| Formula | System | Method | Remark | Result |
|---|---|---|---|---|
| OH-terminated m-ZrO2(-111) (4.5 bridging OH nm⁻²) | surface Zr atom (bonded to 6 O, and to O of the adsorbate; 1.7 Å below the adsorbate-free surface's top heavy atom) beside intact adsorbed iPrOH, coverage 0.75 per nm² | r2SCAN ΔSCF on r2SCAN+rVV10 geometries | its lab check passed, but had no case like this; a bond of the surface opens; less sure for a transition metal in a compound | E_B(Zr 3d5/2) − E_B(substrate Zr 3d5/2) 0.05 eV; Zr 3d5/2 CLS in the initial-state approximation, relative to the substrate peak -0.02 eV; core-hole screening contribution to the Zr 3d5/2 BE shift relative to the substrate signal 0.07 eV |
| α-cristobalite SiO2 (101) with silanol number α_OH = 4.9 nm⁻² (single silanols) | Zr atom (in C6H17N2OZr; bonded to 2 N and O, and to 2 O of the surface) of the adsorbed product of the step O-Zr(NEtMe)3* + H2O → O-Zr(NEtMe)2(OH)* + HNEtMe (earlier: Zr(NEtMe)4 binds at O-H and loses NEtMe as HNEtMe), coverage 0.61 per nm² | PBEsol ΔSCF on r2SCAN+rVV10 geometries | not checked against measurements; the product may have lower forms; less sure for a transition metal in a compound | core-level Zr 3d5/2 binding-energy shift (relative to Zr bonded to 4 N in gaseous Zr(NEtMe)4) 1.13 eV |